1. metallic silver in Fm-3m, freestanding [110]-oriented nanowire, 1.51 nm in diameter,, 30 atoms per unit cell: RPBE on rescaled r²SCAN geometries (remark: this method missed its lab check on elements' work functions) work function 4.10 eV
2. bare TiN(100), inhibitor layer of trimethylamine (bound by NMe3 → C3H8N* + ½ H2), 1.78 nm² cell, 0.6 molecules per nm²: r²SCAN+rVV10 (remark: its electronic state is in doubt; this layer may not form) work function 2.75 eV
3. initially bare RuAl(110), after adsorbing 16.0 H per nm², 1.00 nm² cell: rev-vdW-DF2//r²SCAN+rVV10 (remark: r2SCAN+rVV10 missed its lab check on level shifts; r2SCAN+rVV10's magnetism here may be an artefact) work function 5.12 eV, change in work function from the unmodified surface 0.19 eV
4. one Ir atom on free-standing monolayer 1H-TaS2 with one S vacancy in the upper face, where it lands from above, in a periodic sheet of 47 atoms: rev-vdW-DF2 work function (on the atom's side) 5.91 eV
5. O/Cu(100) with 15.8 O atoms nm⁻² adsorbed on the originally clean surface, 1.01 nm² supercell: RPBE//r²SCAN+rVV10 (remark: a rebuilt layer, which a real surface needn't reach; r2SCAN+rVV10 missed its lab check on level shifts; r2SCAN+rVV10's magnetism here may be an artefact) work function 5.40 eV, change in work function from the unmodified surface 1.06 eV
6. bare C54-TiSi2(001), inhibitor layer of ethanol (bound by EtOH → C2H5O* + H*), 1.57 nm² cell, 0.6 molecules per nm²: r²SCAN+rVV10 (remark: the slab has a lower form) work function 3.68 eV
7. an adlayer of NO on Mo/N-terminated β-Mo2N(001), 1.08 nm² cell: rev-vdW-DF2 work function (5.6 per nm²) 5.45 eV, mean Bader charge per adsorbate (5.6 per nm²) -1.33 e, work function (10.2 per nm²) 6.29 eV, mean Bader charge per adsorbate (10.2 per nm²) -0.62 e, work function (11.1 per nm²) 6.47 eV, mean Bader charge per adsorbate (11.1 per nm²) -0.40 e
8. ruthenium monosilicide in Pm-3m, freestanding [100]-oriented nanowire, 0.47 nm in diameter,, Ru2Si2 per period, 4 atoms in total: DFT (r2SCAN) (remark: this method missed its lab check on elements' work functions) work function 3.96 eV
9. (CH3)3CN/Mo(111), supercell area of 1.2 nm²: rev-vdW-DF2 work function (3.3 per nm²) 2.88 eV, mean Bader charge per adsorbate (3.3 per nm²) -0.95 e, work function (4.2 per nm²) 2.96 eV, mean Bader charge per adsorbate (4.2 per nm²) -0.89 e
10. SiCl/Co(0001), supercell area of 0.85 nm²: rev-vdW-DF2 (remark: lies above a mixture of thinner and denser layers in rev-vdW-DF2) work function (3.5 per nm²) 5.16 eV, mean Bader charge per adsorbate (3.5 per nm²) 0.33 e
11. initially unpassivated NiAl(110) with fluorine adsorbed to an areal density of 17.3 atoms/nm², 0.92 nm² supercell: rev-vdW-DF2//r²SCAN+rVV10 (remark: a rebuilt layer, which a real surface needn't reach; r2SCAN+rVV10 missed its lab check on level shifts) work function 5.52 eV, change in work function from the unmodified surface 0.64 eV
12. CH3 on Al-terminated theta-CuAl2(001), supercell area of 1.46 nm²: rev-vdW-DF2 work function (0.7 per nm²) 4.15 eV, mean Bader charge per adsorbate (0.7 per nm²) -0.72 e, work function (2.7 per nm²) 4.40 eV, mean Bader charge per adsorbate (2.7 per nm²) -0.71 e, work function (5.5 per nm²) 4.48 eV, mean Bader charge per adsorbate (5.5 per nm²) -0.70 e
13. initially bare Ir(111), after adsorbing 7.9 H per nm², 0.76 nm² cell: r²SCAN+rVV10 (remark: this method missed its lab check on level shifts) work function 5.51 eV, change in work function from the unmodified surface -0.13 eV
14. carbon adatom layer on (110)-oriented tetragonal-phase MoSi2 with Mo/Si surface termination, supercell area of 1.25 nm²: rev-vdW-DF2 (remark: the surface itself rearranges; may be far too high, as forms that rebuild the surface were set aside) work function (8.8 per nm²) 5.12 eV, mean Bader charge per adsorbate (8.8 per nm²) -2.03 e
15. an adlayer of OH on Sc/Si-terminated ScSi(010) (axes c < a < b), 1.16 nm² cell: rev-vdW-DF2 (remark: lies above a mixture of thinner and denser layers in rev-vdW-DF2) work function (5.2 per nm²) 3.36 eV, mean Bader charge per adsorbate (5.2 per nm²) -0.73 e
16. NH2 adlayer on the Si-terminated TaSi2 (10-12) facet, supercell area of 1.53 nm²: rev-vdW-DF2 work function (0.7 per nm²) 4.51 eV, mean Bader charge per adsorbate (0.7 per nm²) -0.70 e, work function (2.0 per nm²) 3.72 eV, mean Bader charge per adsorbate (2.0 per nm²) -0.72 e, work function (3.9 per nm²) 2.95 eV, mean Bader charge per adsorbate (3.9 per nm²) -0.74 e
17. elemental ruthenium in P6_3/mmc, free-standing (0001) nanofilm (thickness 1.71 nm), 8 atomic layers thick, top surface covered by an ordered fluorine overlayer at 7.9 atoms nm⁻²: RPBE on rescaled r²SCAN geometries (remark: this method missed its lab check on elements' work functions) work function (mean of the top and bottom faces) 5.50 eV
18. adsorbed CO on Si-terminated PtSi(011), with lattice axes ordered b < a < c, supercell area of 1.58 nm²: rev-vdW-DF2 (remark: at best metastable in rev-vdW-DF2; lies above a mixture of thinner and denser layers in rev-vdW-DF2) work function (10.1 per nm²) 5.53 eV, mean Bader charge per adsorbate (10.1 per nm²) -0.53 e
19. initially bare Al(111), after adsorbing 1.2 S per nm², 0.83 nm² cell: rev-vdW-DF2//r²SCAN+rVV10 (remark: r2SCAN+rVV10 missed its lab check on level shifts) work function 4.38 eV, change in work function from the unmodified surface 0.14 eV
20. cobalt disilicide in Fm-3m, free-standing (100) nanofilm (thickness 0.71 nm), ordered array of 7.1 fluorine adatoms per nm² on the upper face of 5 atomic layers ending in silicon on both sides: RPBE on rescaled r²SCAN geometries (remark: this method missed its lab check on elements' work functions) work function (mean of the top and bottom faces) 5.30 eV
21. one Ca atom on free-standing monolayer 1H-NbS2 with two S vacancies, one in each face and as close as they can be, where it lands, in a periodic sheet of 46 atoms: rev-vdW-DF2 work function (on the atom's side) 5.02 eV
22. pseudomorphic Co on Al(100), 3 monolayers: r²SCAN+rVV10 work function 4.09 eV, shortest distance from the first layer to substrate Al 2.47 Å, magnitude of the top layer's Hirshfeld spin moment per atom 2.04 μB, top layer's d-band centre relative to the Fermi level -1.84 eV
23. NiSi2 in Fm-3m, free-standing 1.97 nm diameter [110] nanowire, 89 atoms per repeat, as Ni30Si59: RPBE on rescaled r²SCAN geometries (remark: this method missed its lab check on elements' work functions) work function 4.42 eV
24. columbium in Im-3m, free-standing (100) nanofilm (thickness 1.16 nm), 7 monolayers: PBEsol on rescaled r²SCAN geometries (remark: this method missed its lab check on elements' work functions) work function 3.62 eV